According to mBEEF, Pd3Rh2 (space group R-3m) has a calculated electronic band gap of 0.0 eV.
According to PBEsol, SnCeBa2O6 (space group Fm-3m) has a mean atomic volume of 16 Å³ per atom.
According to rev-vdW-DF2, CrMnNb4B4 (space group P4/m) has a calculated electronic band gap of 0.0 eV.
At the GFN1-xTB (tight binding) level, ordered CGe0.5Si0.5 (space group R3m) (at 4 GPa) shows a calculated electronic band gap of 0.0 eV.